Calculated properties

compound & space group & method & average distance from the S site to its 4 nearest neighbors [Å] \\
\hline
LiAlS2O8 & C2/m, monoclinic & r2SCAN & 1.476 \\
Cd2HgZnS4 & Cm, monoclinic & HSE06 & 2.504 \\
La3BiS3 & C2/m, monoclinic & HSE06 & 2.873 \\
Ag4SiGeS6 & Cm & r2SCAN & 2.439 \\
Be2HgZnS4 & Cm, monoclinic & HSE06 & 2.294 \\